Computed values

1. Hf-Pt-Ga compound HfPt6Ga (#123), point defect Ga_Pt^0 (next to 4 Hf and 8 Pt), periodic cell with 32 atoms: r2SCAN+SOC density of states within about 0.4 eV of the Fermi level 0.303 states/eV per atom
2. ordered PtGe0.5Sn0.5 (#59): optB86b-vdW density of states within about 0.4 eV of the Fermi level 0.402 states/eV per atom
3. rock-salt titanium(III) nitride, point defect Rh_Ti, substituted fraction x = 1/16: r²SCAN density of states within about 0.4 eV of the Fermi level 0.461 states/eV per atom
4. SiTe (R-3m), Al substituting for Si, 1 in 14: HSE density of states within about 0.4 eV of the Fermi level 0.082 states/eV per atom
5. Nb-Mo-Cr compound NbMoCr4 (#216): AM05 density of states within about 0.4 eV of the Fermi level 1.298 states/eV per atom
6. Ti2Rh (Cmcm), neutral Rh vacancy, 36-atom cell: HSE density of states within about 0.4 eV of the Fermi level 0.560 states/eV per atom
7. Mg-La-Zn compound Mg2LaZn4 (#139): r²SCAN density of states within about 0.4 eV of the Fermi level 0.429 states/eV per atom
8. Hf2Zr3Sb3 (P63/mcm), neutral Zr-on-Hf antisite, 32-atom cell: HSE density of states within about 0.4 eV of the Fermi level 0.691 states/eV per atom
9. T′-lanthanum copper oxide, point defect Br_O (6-fold site), substituted fraction x = 1/20: GGA-PBEsol density of states within about 0.4 eV of the Fermi level 0.105 states/eV per atom
10. Ti-Ga compound Ti5Ga11 (#99), point defect Nb_Ti (site 5 of 5), 10% Nb-doped: HISS density of states within about 0.4 eV of the Fermi level 0.229 states/eV per atom
11. La2Rh4ZnGa3 (P-4m2), Al substituting for Zn, 1 in 4: r²SCAN density of states within about 0.4 eV of the Fermi level 0.477 states/eV per atom
12. Ca-Mg-Ag-Ga compound CaMgAgGa (#216), point defect Cd_Ag, substituted fraction x = 1/8: optPBE-vdW density of states within about 0.4 eV of the Fermi level 0.424 states/eV per atom
13. Ni-Au-Cu-Sn compound Ni2Au3CuSn6 (#164), point defect Cu_Sn^0 (site 2 of 3), periodic cell with 36 atoms: HSE density of states within about 0.4 eV of the Fermi level 0.313 states/eV per atom
14. Mg-Rh-In compound MgRh3In2 (#164), point defect Pb_In, substituted fraction x = 1/12: BLYP density of states within about 0.4 eV of the Fermi level 0.282 states/eV per atom
15. Zr5Pb3 (P63/mcm): HSE density of states within about 0.4 eV of the Fermi level 0.480 states/eV per atom
16. β-Hg (I4/mmm), neutral Hg interstitial, 32-atom cell: r²SCAN (remark: doubtful) density of states within about 0.4 eV of the Fermi level 0.184 states/eV per atom
17. güggenite (Cu2MgO3): r2SCAN+D3(BJ)-ATM density of states within about 0.4 eV of the Fermi level 0.368 states/eV per atom
18. La-Ir compound La7Ir3 (#186), point defect V_La^0 (site 3 of 3), periodic cell with 40 atoms: r2SCAN+SOC density of states within about 0.4 eV of the Fermi level 0.992 states/eV per atom
19. D022 tantalum trialuminide, point defect Pb_Al (site 1 of 2), substituted fraction x = 1/27: OFR2 density of states within about 0.4 eV of the Fermi level 0.215 states/eV per atom
20. Sc-Rh-Ga-Al compound ScRhGaAl4 (#123), point defect Ga_i^0, periodic cell with 28 atoms: HSE (remark: doubtful: a label or description may not fit the structure that was computed) density of states within about 0.4 eV of the Fermi level 0.294 states/eV per atom
21. CuAu I, point defect In_Cu, substituted fraction x = 1/16: LDA density of states within about 0.4 eV of the Fermi level 0.295 states/eV per atom
22. TiO (titanium(II) oxide) (#189), point defect Co_Ti (6-fold site), substituted fraction x = 1/18: r²SCAN density of states within about 0.4 eV of the Fermi level 0.213 states/eV per atom, spin polarisation near the Fermi level -3.38 %, net spin moment of the cell 1.895 μB, largest spin moment on one atom 1.684 μB
23. Pt-Pd compound PtPd3 (#187): HSE density of states within about 0.4 eV of the Fermi level 1.277 states/eV per atom
24. tantalum niobium molybdenum phosphide (Ta2Nb2MoP5) (#187), point defect Hf_Ta, substituted fraction x = 1/6: GGA-PBEsol density of states within about 0.4 eV of the Fermi level 0.289 states/eV per atom
25. vanadium gallium silicide (V5Ga2Si) (#69): r2SCAN+SOC density of states within about 0.4 eV of the Fermi level 0.554 states/eV per atom
26. Ru-Co-Ni compound RuCo4Ni3 (#47), point defect V_Ni^0 (next to 8 Co, 2 Ni and 2 Ru), periodic cell with 32 atoms: GGA-PBEsol density of states within about 0.4 eV of the Fermi level 1.441 states/eV per atom, spin polarisation near the Fermi level -29.60 %, net spin moment of the cell 32.56 μB, largest spin moment on one atom 1.724 μB
27. NpH3 (neptunium trihydride) (#164): PBEsol+D3(BJ)-ATM density of states within about 0.4 eV of the Fermi level 1.086 states/eV per atom, largest spin moment on one atom 2.738 μB
28. Ti4Zn (I4/mmm), neutral Ti-on-Zn antisite, 25-atom cell: MS-PBEl density of states within about 0.4 eV of the Fermi level 1.287 states/eV per atom
29. LaPbO (P4/nmm): r2SCAN+rVV10 (remark: doubtful) density of states within about 0.4 eV of the Fermi level 0.239 states/eV per atom
30. Ti2TaNbC4 (Pmmm), N substituting for C (next to 2 Ta and 4 Ti), 1 in 16: HSE density of states within about 0.4 eV of the Fermi level 0.225 states/eV per atom
31. scandium iridium rhodium boride (Sc2Ir3Rh3B4) (#10), point defect Co_Rh (site 1 of 3), substituted fraction x = 1/6: r²SCAN density of states within about 0.4 eV of the Fermi level 0.367 states/eV per atom
32. calcium cobalt antimonide (CaCoSb2) (#129), point defect Mn_Co, substituted fraction x = 1/8: GGA-PBEsol density of states within about 0.4 eV of the Fermi level 0.653 states/eV per atom, spin polarisation near the Fermi level -4.36 %, net spin moment of the cell 5.55 μB, largest spin moment on one atom 2.811 μB